Simulation summary

compound	space group	case	method	remark	result
rhombohedral CdSSn4Te4	R3m, #160	-	PET-OMat-S (machine-learned potential)	without LO-TO splitting	highest Γ-point phonon frequency 177 cm-1
hexagonal Ge6ScZr2	P6/mmm, #191	-	SCAN+rVV10	-	D(E) averaged from about 0.2 eV below to about 0.2 eV above EF 0.526 states/eV per atom
α-PbO2-type germanium dioxide	-	strained +3.6% in shear between [001] and [010]	DFT (PBEsol)	-	strain energy Es 4.634 meV per atom; shearing stress (τ) 4.460 GPa
tetragonal IrNiSn4	P4/mmm, #123	-	HSE06 hybrid DFT	-	lowest zone-center optical phonon frequency (negative if imaginary) 82.97 cm-1
orthorhombic Ag2Ca	Imma, #74	(010) biaxial strain, ε = -1.5%	r2SCAN meta-GGA	-	maximum first-shell bond length around silver 3.408 Å; relative change in the (010) interplanar spacing 1.325 %
tetragonal CuIn2	P4/nmm, #129	at the lattice parameters of AuIn2	DFT (PBEsol)	-	D(E) averaged from about 0.2 eV below to about 0.2 eV above EF 0.416 states/eV per atom; ħω_p (directional average) 7.837 eV; Drude ħω_p (ab-plane component) 7.976 eV; free-carrier plasma energy in the c direction 7.552 eV; (ρλ)_avg over directions 9.595 10⁻¹⁶ Ω m²; bulk resistivity × MFP, basal plane 9.367 10⁻¹⁶ Ω m²
trigonal Bi3Sb2Te	P-3m1, #164	-	DFT (PBEsol)	-	theoretical bandgap energy 0.00 eV
wurtzite Si0.5Ge0.5	-	-	GFN1-xTB (tight binding)	-	maximum zone-centre phonon frequency ω_max of the modelled cell 333.0 cm-1
tetragonal Pd2PtSn	P4/mmm, #123	(001) biaxial strain, ε = -4.5%	rVV10	-	lowest zone-center optical phonon frequency (negative if imaginary) 74.73 cm-1
tetragonal LaNi2Si2	I4/mmm, #139	-	DFT (PBEsol)	-	lowest zone-center optical phonon frequency (negative if imaginary) 91.71 cm-1
tetragonal Pt2RhZn	I-4m2, #119	-	rev-vdW-DF2	-	theoretical bandgap energy 0.00 eV
orthorhombic ordered Sn0.25Si0.75	Pmmn, #59	-	HSEsol	-	average volume per atom 22.9 Å³ per atom